Q: What does r2SCAN with HSE06 band edges give for a silver interstitial defect (Ag<sub>i</sub>) in ZrSiO<sub>4</sub> (I4<sub>1</sub>/amd) (remark: a lower state may be missing; less sure for a partly filled d or f shell; the carriers may be the host's own; the host's gap may be too narrow)?
A: The transition level above valence band (+2/+1) is 1.46 eV, the transition level below conduction band (+2/+1) is 4.99 eV, the transition level above valence band (+1/-1) is 5.22 eV and the transition level below conduction band (+1/-1) is 1.23 eV.

Task: estimate the ωB97M-V//ωB97X-D3(BJ) result for the product complex of the gas-phase ligand exchange Nb(CH3)Cl4 + Al(CH3)3 → Nb(CH3)2Cl3 + Al(CH3)2Cl (singlet) (remark: not checked against measurements).
Answer: enthalpy at 298 K relative to the separated reactants -116.7 kJ/mol

Q: What does r2SCAN meta-GGA give for Ag migration by the vacancy mechanism in NbAl3 (I4/mmm) (on Al's site, paired with a vacancy of Al)?
A: The magnetic moment of Ag (at the transition state) is 0 μB, the relaxation volume (at the transition state) is 5.0 Å³, the shortest Ag-Al distance (at the transition state) is 2.42 Å and the shortest Ag-Nb distance (at the transition state) is 2.73 Å.

Task: estimate the harmonic transition-state theory on RPBE//rev-vdW-DF2 result for CH<sub>3</sub>CH<sub>2</sub>I* decomposition to CH<sub>2</sub>CH<sub>2</sub>I* + H* over Rh(111) in the presence of coadsorbed ethylcyclopentadienyl (EtCp) at 1.9 nm⁻² (simulation cell of 1.57 nm² in the surface plane) (remark: the barrier may be too high, as the path starts above the reactants' lowest state; any barrier to entering the layer is left out; only an estimate, as no saddle converged; may be too fast, as any rise to the separated fragments isn't counted; a reactant or product has no intact minimum; further bonds break past the saddle).
Answer: log10 of the reaction probability per collision from the gas (300 °C, if the layer doesn't block it) -15.9